Computed values

| Formula | Symmetry | Case | Method | Remark | Result |
|---|---|---|---|---|---|
| β-Ga₂O₃ | #12 | (S_O + C_O) complex, charge +1, spin 1/2, on the O site with 3 Ga at a mean 1.91 Å and the O site with 3 Ga at a mean 1.91 Å, about C1 symmetry, nucleus: Ga with 5 O at 1.92 to 2.03 Å, 4.29 Å from the atom with the most spin | r2SCAN on HSE06 geometries | this charge is never the stable one | ⁶⁹Ga quadrupole coupling constant 24.7 MHz; spin density integrated over the atom's Voronoi cell 0.015 electrons |
| wurtzite GaN | - | Ta_Ga center, charge +1, spin 1/2, about Cs symmetry, nucleus: Ga with 4 N at 1.94 to 1.98 Å, 3.31 Å from the atom with the most spin | DFT-HSE06 | - | ⁶⁹Ga quadrupole coupling constant 8.32 MHz; ηQ 0.07; spin density integrated over the atom's Voronoi cell 0.017 electrons; local s-channel spin population (PAW-sphere projection) 0.007 electrons; Np↑ − Np↓ in the atom's PAW sphere 0.008 electrons; atomic d spin population ρd (PAW sphere) 0.002 electrons |